{"formula": "gaseous WF2Cl4⁺", "case": "doublet, cation of: tetrachlorodifluorotungsten", "xc": "ωB97X-D3(BJ)", "W-F distance (center to ligand) [Å]": 1.819, "shortest W-Cl distance (center to ligand) [Å]": 2.184, "longest W-Cl distance (center to ligand) [Å]": 2.394, "smallest Cl-W-Cl angle [degrees]": 64, "largest Cl-W-Cl angle [degrees]": 158, "smallest Cl-W-F angle [degrees]": 87}
{"formula": "non-crystalline HfO2 with 6.7 F atoms per square nanometre", "case": "reaction Hf* + 4 F* + 2 C2H6(g) → Hf vacancy + HfF2(C2H5)2(g) + 2 HF(g) at a top Hf atom (originally bonded to 5 F and 1 O), surface area of 1.19 nm² per cell", "xc": "RPBE//r2SCAN+rVV10", "remark": "r2SCAN+rVV10 missed its lab check on which materials etch; one patch of a glass that a learned potential made; the surface is metastable, as it has a lower form", "overall reaction energy per atom removed [eV]": 6.34}
{"formula": "CuInP2S6 monolayer (CuInP2S6-type)", "case": "+2% equibiaxial strain, geometry optimization from a polar initial guess, dipole moment upward", "xc": "r2SCAN", "remark": "the same calculation in r2SCAN+rVV10 missed its lab check", "height of the mobile cation above the layer's middle [Å]": 1.380}
{"formula": "HexSH adsorbed on amorphous SiO2 with 4.1 OH per nm²", "case": "coverage 0.69 per nm², intact", "xc": "r2SCAN+rVV10", "remark": "this method missed its lab check; one small patch, and a learned potential made the glass; the surface is metastable, as it has a lower form", "adsorption energy (negative if bound) [eV]": -1.05}
{"formula": "Ir", "sg": "No. 225", "case": "free-standing (111) slab, 0.44 nm thick,, 2-atomic-layer film with current flowing along [1-21] at 300 K", "xc": "RPBE on rescaled r2SCAN geometries", "remark": "not checked against measurements", "ballistic conductance per width (Fermi level shifted by -0.2 eV) [G₀/nm]": 12.4, "ballistic conductance per width (Fermi level shifted by -0.1 eV) [G₀/nm]": 12.0, "ballistic conductance per width (Fermi level shifted by +0.1 eV) [G₀/nm]": 12.2, "ballistic conductance per width (Fermi level shifted by +0.2 eV) [G₀/nm]": 11.4}
{"formula": "aqueous cleavage of the Si-Cl bond of Si(OSiH3)3-Cl (a cluster model of SiO2 with leftover Cl) by water (helped by HF)", "case": "3 additional explicit H₂O, etchant at 1 mol L⁻¹, associative reaction path", "xc": "ωB97M-V/C-PCM//B3LYP-D4", "remark": "this method missed its lab check; the change with temperature is unreliable", "log10 of the Eyring rate per bond in s⁻¹ (80 °C, 1 mol/L of etchant)": 2.5}
{"formula": "clean Si0.5Ge0.5(001)-2×1", "case": "band of the symmetric Ge-H stretch of GeH3 bonded to Si (one mode per cell) at the reacting site after the step GeH4(g) → GeH3* + H* (at the two atoms of one dimer (bare Si and bare Si)), in-plane cell area of 2.5 nm²", "xc": "rev-vdW-DF2", "remark": "not checked against measurements; the product may have lower forms", "infrared intensity (per cell, field normal to the surface) [km/mol]": 18}
{"formula": "splitting of a free SnOBr molecule into neutral SnBr and O fragments", "xc": "CCSD(T)//ωB97X-D3(BJ)", "remark": "not checked against measurements", "bond dissociation energy at 0 K [eV]": 3.33}
{"formula": "gas-phase dissociative electron attachment e⁻ + HfCp2(NH2) → HfCp(NH2)⁻ + Cp", "xc": "r2SCAN-D4//ωB97X-D3(BJ)", "remark": "not checked against measurements", "thermochemical threshold energy at 0 K [eV]": 4.31}
{"formula": "dissociation of adsorbed NH3 into adsorbed NH2 and H on C-precovered Mo(321) (9.0 C atoms per nm²)", "case": "in-plane cell area 1.11 nm²", "xc": "rev-vdW-DF2", "remark": "this method missed its lab check on clean surfaces' barriers; the surface itself rearranges; the search may have missed a lower arrangement of the layer; may include a further rebuilding of the surface", "activation barrier from the adsorbed reactant [eV]": 0.91, "energy of the transition state less that on the clean surface, both relative to the gas [eV]": 0.12}
{"formula": "cleavage of CH3NCC(CH2)O* into CH3NC* and CH2CO* on δ-Ni2Si(100) terminated by Ni (axis convention b < a < c)", "xc": "harmonic transition-state theory on rev-vdW-DF2", "remark": "this method missed its lab check on barriers", "log10 of the forward rate constant in s⁻¹ (200 °C)": 4.4, "log10 of the forward rate constant in s⁻¹ (300 °C)": 6.3, "log10 of the forward rate constant in s⁻¹ (400 °C)": 7.6, "log10 of the backward rate constant in s⁻¹ (300 °C, per site at unit coverages)": 5.6}
{"formula": "β-Ga2O3", "sg": "C2/m", "case": "interstitial Ga, charge +3, on the Ga site with 6 O at 1.94 to 2.08 Å, atom: O with 4 Ga at 1.87 to 2.18 Å, 1.9 Å from the defect", "xc": "HSE06 ΔSCF on r2SCAN geometries", "remark": "such values missed their lab check", "core-level O 1s binding-energy shift (relative to the same site in the perfect crystal) [eV]": 1.38, "core-level O 1s binding-energy shift (relative to the mean over O's sites in the perfect crystal) [eV]": 1.48}
{"formula": "Pb3La5P", "sg": "No. 193", "case": "r2SCAN-relaxed structure", "xc": "r2SCAN+SOC + Boltzmann transport with a constant mean free path", "remark": "not checked against measurements; its Fermi surface is small, so slight doping could change this greatly", "transverse orbital magnetoresistance Δρ/ρ (averaged over three axes, with field times mean free path at 100 T nm) [%]": 6.7, "transverse orbital magnetoresistance Δρ/ρ (averaged over three axes, with field times mean free path at 1000 T nm) [%]": 190, "longitudinal orbital magnetoresistance Δρ/ρ (averaged over three axes, with field times mean free path at 100 T nm) [%]": 1.6, "longitudinal orbital magnetoresistance Δρ/ρ (averaged over three axes, with field times mean free path at 1000 T nm) [%]": 17}
{"formula": "polar Pca2₁ phase of HfO2 with 12.5 cat.% Gd and 12.5 cat.% Nb", "case": "no applied stress, Hf24Gd4Nb4O64 quasirandom supercell (one configuration), homogeneous reversal via polar-spacer layer interchange", "xc": "r2SCAN", "remark": "not checked against measurements", "switching barrier [meV per formula unit]": 38.0, "energy of the reversed state relative to the start, with the dopants left in place [meV per formula unit]": -9.0, "spontaneous polarization (half the charge switched along c) [μC/cm²]": 49.6}
{"formula": "β-Si3N4", "sg": "P63/m", "case": "P on Si's site next to a vacancy of Si, charge -3, atom: N with 2 Si at 1.61 to 1.62 Å, 1.9 Å from the defect", "xc": "r2SCAN ΔSCF", "remark": "such values missed their lab check", "core-level N 1s binding-energy shift (relative to the same site in the perfect crystal) [eV]": -4.01, "core-level N 1s binding-energy shift (relative to the mean over N's sites in the perfect crystal) [eV]": -3.91, "initial-state part of the N 1s shift (relative to the same site in the perfect crystal) [eV]": -3.87, "final-state (screening) part of the N 1s shift (relative to the same site in the perfect crystal) [eV]": -0.14}
{"formula": "ZrHfO4", "sg": "No. 7", "case": "F substitutional on O paired with a Si substitutional on Hf, alloy with ordered site occupancies, energetically preferred defect structure taken separately for each charge", "xc": "HSE06", "remark": "not checked against measurements", "lowest principal value of the elastic dipole (positive if it expands the crystal) (charge +1, Fermi level at the valence band top) [eV]": -0.4, "middle principal value of the elastic dipole (positive if it expands the crystal) (charge +1, Fermi level at the valence band top) [eV]": 9.3, "highest principal value of the elastic dipole (positive if it expands the crystal) (charge +1, Fermi level at the valence band top) [eV]": 10.1}